uncovered (110) face of tantalum, band of the symmetric Ta-C stretch of CH bonded to two C and two Ta (mixed with the skeletal bend at CH bonded to two C and two Ta; the higher in wavenumber of 2 such; one mode per cell) at the reacting site after the step RuCp2 → Ru(C5H5)* + C5H5*, in-plane cell area of 1.2 nm² by r²SCAN+rVV10 (remark: not checked against measurements; the product may have lower forms) -> infrared intensity (per cell, field normal to the surface) 0.3 km/mol
Ru(0001) with a (2×2) O adlayer at quarter-monolayer coverage in hcp hollows, band of the antisymmetric Ru-C stretch of CH bonded to two C and Ru (mixed with the skeletal bend at CH bonded to two C and Ru; 2 modes per cell) at the reacting site after the step RuCp2 → Ru(C5H5)* + C5H5*, in-plane cell area of 1.0 nm² by rev-vdW-DF2 (remark: not checked against measurements; another conformer than in r2SCAN+rVV10; the product may have lower forms) -> infrared intensity (per cell, field normal to the surface) 0.6 km/mol
SiO2(101) (α-cristobalite, 4.9 single silanols/nm²), band of the Si-O stretch of OH bonded to Si (mixed with the bend of OH bonded to Si; motion of the slab's own bonds; the lower in wavenumber of 2 such; one mode per cell) at the reacting site after the step O-SiMe3* + BCl3 → O-BCl2* + SiMe3Cl (earlier: SiMe3(NMe2) binds at O-H and loses NMe2 as HNMe2), in-plane cell area of 1.6 nm² by PBEsol (remark: not checked against measurements; the product may have lower forms) -> infrared intensity (per cell, field normal to the surface) 0.1 km/mol
bare AlN(10-10) surface, band of the umbrella of CH3 bonded to N (mixed with the antisymmetric deformation of CH3 bonded to N; 7 modes per cell) at the reacting site after the step Hf(NMe2)4 → Hf(NMe2)3* + NMe2*, in-plane cell area of 0.9 nm² by PBEsol (remark: not checked against measurements; the product may have lower forms; rough, from few k-points) -> infrared intensity (per cell, summed over both in-plane directions) 72 km/mol
β-Si3N4(0001) with 6.0 NH2 and 6.0 NH per nm², band of the antisymmetric deformation of CH3 bonded to O (4 modes per cell) at the reacting site after the step N-H* + SiPh(OMe)3 → N-SiPh(OMe)2* + MeOH, 1.5 nm² cell by PBEsol (remark: not checked against measurements; the product may have lower forms; rough, from few k-points) -> infrared intensity (per cell, summed over both in-plane directions) 25 km/mol
hydroxylated m-HfO2(-111) with 2.3 terminal and 2.3 bridging OH groups per nm², band of the rock of CH3 bonded to In (the higher in wavenumber of 2 such; 2 modes per cell) at the reacting site after the step O-H* + InMe3 → O-InMe2* + CH4, in-plane cell area of 1.3 nm² by PBEsol (remark: not checked against measurements; another conformer than in r2SCAN+rVV10; noisy force constants; the product may have lower forms; rough, from few k-points) -> infrared intensity (per cell, summed over both in-plane directions) 65 km/mol
bare silicon (001) surface with a 2×1 reconstruction, band of the bend of SiH bonded to two Cl and Ge (the higher in wavenumber of 2 such; one mode per cell) at the reacting site after the step SiH2Cl2(g) → SiHCl2* + H* (at the two atoms of one dimer (bare Si and bare Ge)), in-plane cell area of 2.4 nm² by r²SCAN+rVV10 (remark: not checked against measurements; the product may have lower forms) -> infrared intensity (per cell, field normal to the surface) 0.5 km/mol
uncovered (110) face of molybdenum, band of the C-H stretch of CH3 bonded to C (the higher in wavenumber of 2 such; one mode per cell) at the reacting site before the step Et* + H* → C2H6 (earlier: C2H6 dissociates at a bond to H), in-plane cell area of 1.1 nm² by r²SCAN+rVV10 (remark: not checked against measurements) -> infrared intensity (per cell, field normal to the surface) 6.7 km/mol
uncovered (0001) face of cobalt, band of the symmetric Co-Mo stretch of Mo bonded to three Cl, five Co and O (mixed with the motion of the slab's own bonds; one mode per cell) at the reacting site after the step MoOCl4 → MoOCl3* + Cl*, in-plane cell area of 0.8 nm² by r²SCAN+rVV10 (remark: not checked against measurements; the product may have lower forms; less sure, as it couples to atoms that were held) -> infrared intensity (per cell, field normal to the surface) 0.0 km/mol
clean p(2×2)-reconstructed Ge(100) surface with asymmetric dimers, band of the Ge-Cl stretch of Cl bonded to Ge (2 modes per cell) at the reacting site after the step MoO2Cl* → MoO2* + Cl* (earlier: MoO2Cl2 dissociates at its bond to Cl), in-plane cell area of 1.3 nm² by PBEsol (remark: not checked against measurements; the product may have lower forms; rough, from few k-points) -> infrared intensity (per cell, summed over both in-plane directions) 57 km/mol
hydroxylated α-Al2O3(0001) surface with 15.3 bridging OH groups per nm², band of the bend of OH bonded to two Al (the 2nd highest in wavenumber of 3 such; 3 modes per cell) at the reacting site after the step Ru(chd)(CO)3 → Ru(chd)(CO)2* + CO (chd = 1,3-cyclohexadiene), in-plane cell area of 1.4 nm² by rev-vdW-DF2 (remark: not checked against measurements; the product may have lower forms; less sure, as it couples to atoms that were held) -> infrared intensity (per cell, field normal to the surface) 34 km/mol
a-InGaZnO4 (6.9 OH/nm²), band of the Ga-O stretch of OH bonded to Ga (one mode per cell) at the reacting site before the step O-H* + O-SiH3* → (O)2SiH2* + H2 (earlier: SiH3(NiPr2) binds at O-H and loses NiPr2 as HNiPr2), in-plane cell area of 1.2 nm² by r²SCAN+rVV10 (remark: not checked against measurements; one small patch, and a learned potential made the glass) -> infrared intensity (per cell, field normal to the surface) 15 km/mol
uncovered (111) face of iridium, band of the bend of CH bonded to two C and Ir (mixed with the C-C stretch of CH bonded to two C and Ir; the 4th highest in wavenumber of 5 such; 4 modes per cell) at the reacting site before the step C5H5* + H* → CpH (earlier: CpH dissociates at a bond to H), in-plane cell area of 1.0 nm² by PBEsol (remark: not checked against measurements) -> infrared intensity (per cell, field normal to the surface) 0.2 km/mol
hydroxylated monoclinic ZrO2(001) slab carrying 7.5 bridging OH groups per square nanometer, band of the Mo-O stretch of O bonded to Mo and Zr (one mode per cell) at the reacting site after the step O-H* + MoO2Cl2 → O-MoO2Cl* + HCl, in-plane cell area of 1.1 nm² by rev-vdW-DF2 (remark: not checked against measurements; the product may have lower forms) -> infrared intensity (per cell, field normal to the surface) 14 km/mol
W(110) bearing 0.5 ML O at threefold hollow sites in a (2×1) arrangement, band of the symmetric Si-C stretch of CH3 bonded to Si (one mode per cell) at the reacting site after the step SiMe3(NMe2) → SiMe3* + NMe2*, in-plane cell area of 1.1 nm² by r²SCAN+rVV10 (remark: not checked against measurements; the product may have lower forms) -> infrared intensity (per cell, field normal to the surface) 0.4 km/mol
otherwise clean Si0.75Ge0.25(001)-2×1, band of the bend of SiH bonded to three Si (2 modes per cell) at the reacting site before the step Cl* + H* → HCl(g) (at the two atoms of one dimer (Si-Cl and Si-H)), in-plane cell area of 2.4 nm² by rev-vdW-DF2 (remark: not checked against measurements) -> infrared intensity (per cell, field normal to the surface) 0.6 km/mol